* free-standing ZrO$_{2}$ slab (parent phase: monoclinic P21/c, orientation: (011), cation layers: 8), at +1.5% biaxial strain, bare: r²SCAN+rVV10 (remark: not checked against measurements) layer-averaged bond length for cation layer 1 (layer 1 outermost, both faces averaged) 2.076 Å, layer-averaged bond length for cation layer 2 (layer 1 outermost, both faces averaged) 2.140 Å, layer-averaged bond length for cation layer 3 (layer 1 outermost, both faces averaged) 2.144 Å, layer-averaged bond length for cation layer 4 (layer 1 outermost, both faces averaged) 2.150 Å
* gaseous WF3⁺, singlet, cation of: tungsten trifluoride: PBE0-D3(BJ)//ωB97X-D3(BJ) (remark: a ground state's spin is unsure) ΔE$_{elec}$(triplet − singlet) -0.09 eV
* interstitial oxygen in amorphous indium gallium zinc oxide (In:Ga:Zn = 1:2:1), at a site where it rests at charge 0 as a peroxide ion, with O bonded to Zn at 2.04 Å, Zn at 2.04 Å, Zn at 2.05 Å, and O bonded to Ga at 2.01 Å, In at 2.20 Å: HSE06 (relaxed in HSE06) (remark: a learned potential made the glass; not checked against measurements, and a related check on crystals missed; one site in one model; includes a lasting rearrangement of the glass) effective correlation energy U_eff -1.01 eV
* amorphous SiN:H containing 20 at.% hydrogen (modeled as Si$_{44}$N$_{62}$H$_{26}$), reaction Si-H + H2S → Si-SH + H2 of one molecule with one Si-H bond, at one 1.48 Å bond picked for a low product, with the attacked Si bonded to 1 H and 3 N, and the leaving H to 1 Si: r²SCAN on r²SCAN+rVV10 geometries (remark: the same calculation in r2SCAN+rVV10 missed its lab check on reaction energies; the glass is a bond-switching model) reaction energy E$_{rxn}$ (w.r.t. the isolated molecule and bare glass, by-product outgassed, negative if downhill) -0.69 eV
* monoclinic (P21/c) ZrO2 with Mg on 3.12% of the cation sites and compensating vacancies on 1.56% of the O sites, clamped to the polar phase's (001) plane at -1% biaxial strain, in its own lowest orientation, one quasi-random Zr31MgO63 cell: LDA (remark: not checked against measurements) mean static dielectric constant at fixed strain 18.5, static ε^S$_{33}$ in the film frame, long axis along the normal and twofold axis in the plane 15.7, orientationally averaged ε$_{∞}$ 5.23, lowest principal static dielectric constant at constant strain 15.6, intermediate principal value of the clamped static dielectric tensor 19.5, greatest principal value of the static relative permittivity tensor at zero strain change 20.3
* hydroxylated (101) surface of α-cristobalite SiO$_{2}$ with 4.9 single silanol groups nm⁻², etch step (*O)3SiF + CH2F2(g) → (*O)2SiF2 + *OCH2F (CH2F2 breaking the Si-O back bond), 1.63 nm² cell: HSE06-D3(BJ)//r²SCAN+rVV10 (remark: r2SCAN+rVV10 missed its lab check on barriers) ΔE‡ relative to the adsorbed state 2.94 eV, transition-state energy relative to the separated reactants 2.59 eV, reverse activation energy 2.22 eV
* the gas-phase reaction AlMe2(CH2tBu) → AlMe2 + CH2tBu: a collision-limit estimate on CCSD(T)//PBE0-D3(BJ) (remark: not checked against measurements) log10 of the upper-bound first-order rate constant (s⁻¹) in the high-pressure limit at 200 °C -16.8, log10 of the upper-bound first-order rate constant (s⁻¹) in the high-pressure limit at 300 °C -10.4, log10 of the upper-bound first-order rate constant (s⁻¹) in the high-pressure limit at 400 °C -6.0
* DB_Si (Ge2O back-bond configuration) near the Si$_{0.75}$Ge$_{0.25}$(001)/SiO$_{2}$/HfO$_{2}$ interface (Si$_{0.75}$Ge$_{0.25}$ at the in-plane lattice constant of Si), 0.4 Å into the Si0.75Ge0.25 from interface 4, the lower (001) face of Si0.75Ge0.25 against SiO2, total charge 0, reaction: Si-H + NH3 → Si-NH2 + H2: HISS (remark: one path at one site in one model; the molecule starts bonded to another atom; not checked against measurements) forward energy barrier 2.94 eV
* Si, Co$_{\mathrm{Si}}$, charge -1, spin 1, about Cs symmetry, nucleus: Si with 1 Co at 2.31 Å and 3 Si at 2.33 to 2.38 Å, 2.31 Å from the atom with the most spin, mean of 2 alike: r²SCAN on HSE06 geometries net spin within the atom's Voronoi cell 0.045 electrons
* neutral Y atom interacting with a neutral Ba atom in vacuum, lowest electronic state found, relative to the separate atoms: scalar-relativistic PBE0 (remark: not checked against measurements) two-body interaction energy at 1.4 Å separation 63.36 eV, two-body interaction energy at 1.5 Å separation 44.23 eV, two-body interaction energy at 1.6 Å separation 30.73 eV, two-body interaction energy at 1.8 Å separation 14.53 eV, two-body interaction energy at 2 Å separation 6.597 eV, two-body interaction energy at 2.2 Å separation 2.803 eV
* gas-phase ligand exchange AlH(CH3)2 + AlH(CH3)2 → AlH2(CH3) + Al(CH3)3: ωB97X-D3(BJ) distance between the newly bonded Al and H atoms in the first product 1.59 Å, first-product Mayer bond order for the newly created Al–H bond 0.95, net atomic charge of Al in the first product by Hirshfeld partitioning 0.52 e, newly formed Al–C bond distance in product 2 1.96 Å, Mayer bond order (MBO) of the newly formed Al–C bond in the second product 1.05, q$_{Hirshfeld}$(Al) in product 2 0.59 e
* wurtzite GaN (P63mc), interstitial F next to interstitial F, charge -2: r²SCAN (remark: such values missed their lab check) initial-state N 1s core-level binding energy shift relative to the pristine crystal for an atom 2.1 Å from the defect center -2.40 eV, initial-state N 1s core-level binding energy shift relative to the pristine crystal for an atom 2.2 Å from the defect center -1.31 eV, initial-state N 1s core-level binding energy shift relative to the pristine crystal, averaged over 3 atoms at 2.9 Å from the defect center (lower value of 2 inequivalent site types at that distance) -0.90 eV, initial-state ΔE$_{B}$(N 1s) w.r.t. perfect crystal (one atom at r = 2.9 Å from defect center, higher-valued of 2 site types at this r) -0.86 eV, initial-state N 1s core-level binding-energy shift relative to the perfect crystal, averaged over 2 atoms 3.5 Å from the defect center -0.86 eV, initial-state N 1s core-level binding energy shift relative to the pristine crystal for an atom 4.0 Å from the defect center -1.32 eV